Simulation summary

Within r²SCAN molecular dynamics, the recoil ejection of Si from the surface of initially bare β-Si3N4(10-10), then modified (2 N replaced by 3 O: 3.0 per nm²) (kick along the outward normal to the Si atom, which has 1 Si-N and 3 Si-O bonds to the surface and lies 1.04 Å below the highest atom, 1.32 nm² cell at 0 K, one trajectory after a recoil of 22.08 eV) is found to have a Si restoring force (t = 4.48 fs) of 10.30 eV/Å, a Si restoring force (t = 9.55 fs) of 3.40 eV/Å, a Si restoring force (t = 14.19 fs) of 3.09 eV/Å, a Si restoring force (t = 20.14 fs) of 4.45 eV/Å, a Si restoring force (t = 26.73 fs) of 5.77 eV/Å and a Si restoring force (t = 33.18 fs) of 5.12 eV/Å. Within transition-state theory on PBEsol, a single Sb adatom at a B step (with a triangular microfacet) of Pt(111) (remark: the same calculation in r2SCAN+rVV10 missed its lab check on barriers) is found to have a per-path rate constant for interlayer hopping down the step at 25 °C of 36 s⁻¹, a per-path rate constant for interlayer hopping down the step at 100 °C of 5300 s⁻¹, a per-path rate constant for interlayer hopping down the step at 250 °C of 1.6e+06 s⁻¹ and a per-path rate constant for interlayer hopping down the step at 400 °C of 3.7e+07 s⁻¹. The etch step (*Si)CF3 + F(g) → *Si• + CF4(g) (F• breaking the last C-Si back bond, from the C side; once the site has reacted with 2 F2; C in place of the reacting Si atom) on F-terminated Si(100)-(2×1), one F per dimer atom (surface area of 1.18 nm² per cell) was studied in RPBE//r²SCAN+rVV10 (remark: not checked against measurements), where its initial-state adsorption energy E_ads (negative values indicate binding) equals -0.28 eV and its ΔEr from isolated reactants to desorbed products equals -3.95 eV. A surface O atom (bonded to H and 3 Hf; donating an H bond to Cl; 1.2 Å below the adsorbate-free surface's top heavy atom) beside reacted WCl6 (split into Cl5W (on Hf and O) and Cl (on Hf)) on OH-terminated m-HfO2(-111) (terminal OH: 2.3 nm⁻², bridging OH: 2.3 nm⁻²) (adsorbate coverage of 0.76 per nm²) was studied in r²SCAN ΔSCF on r²SCAN+rVV10 geometries (remark: its lab check passed, but had no case like this; other products may be lower), where its O 1s BE (vs. E_vac of the adsorbate-free surface, one-point calibration to experiment) equals 536.98 eV, its ΔEB(O 1s) relative to the substrate line equals 1.77 eV, its initial-state term of ΔEB(O 1s) relative to the substrate line equals 1.07 eV and its O 1s core-level shift from the substrate line (final-state part only) equals 0.70 eV. Within LDA, a superlattice of alternating (110) layers of perovskite SrZrO3 and BaZrO3 (cation planes alternating 1 then 1, stress-free, P42mc, a ≤ b in pseudocubic axes, single domain at 0 K, constant-strain (clamped)) (remark: not checked against measurements; functionals disagree on whether it's polar; the cell is polar, so this may be a frozen ferroelectric's response) is found to have a dielectric constant κ normal to the layers, averaged over the field range ±1 MV/cm of 42.1, an out-of-plane ΔP at E = 1 MV/cm of 3.64 μC/cm2 and a stored energy density at an out-of-plane field of 1 MV/cm of 1.83 J/cm³. Within r2SCAN, an O atom (bonded to 3 In and 1 Ga; 2.82 Å from the defect) at an O vacancy with one H 3.2 Å away (charge -1; as H on metal; the missing O was bonded to 2 In, 1 Ga and 1 Zn; the metals nearest to the vacant site are Ga at 1.5 Å, In at 1.9 Å, In at 2.1 Å, Ga at 3.7 Å and In at 3.8 Å) in a-InGaZnO (In:Ga:Zn = 4:1:1) (remark: not checked against measurements; a learned potential made the glass; it may ionize in a larger cell; metals trap two of the electrons, and in HSE06 such forms are almost never as stable as charge +1; includes a lasting rearrangement of the glass; without the cell's charged background, about 0.2 eV higher per unit of positive charge; with the core hole its sign may differ) is found to have an O 1s BE shift (initial state only) vs. mean O BE of the defect-free film of 0.23 eV and an initial-state O 1s core-level binding energy shift relative to the same atom in the defect-free structure of -0.31 eV. A Zn atom (bonded to 3 O; 3.78 Å from the defect) at an O vacancy (charge 0; the missing O was bonded to 1 Ga and 2 Zn; nearest metals Ga at 1.4 Å, Zn at 1.5 Å, Zn at 2.1 Å, Zn at 3.1 Å and In at 3.5 Å) in a-InGaZnO (In:Ga:Zn = 2:1:3) was studied in LAK on r²SCAN geometries (remark: such values missed their lab check; a learned potential made the glass), where its C_Q(⁶⁷Zn) equals 52.7 MHz. A surface Al atom (bonded to 3 N, and to O of the adsorbate; level with the adsorbate-free surface's top heavy atom) beside reacted AlMe2(OiPr) (split into C4H10AlO (on Al and N) and CH3 (on Al)) on bare, unpassivated (10-10) AlN (adsorbate coverage of 0.59 per nm²) was studied in r²SCAN ΔSCF on r²SCAN+rVV10 geometries (remark: its lab check passed, but had no case like this; its calibration, in a metal, may not carry over; other products may be lower), where its Al 2p3/2 BE (vs. E_vac of the adsorbate-free surface, one-point calibration to experiment) equals 77.96 eV.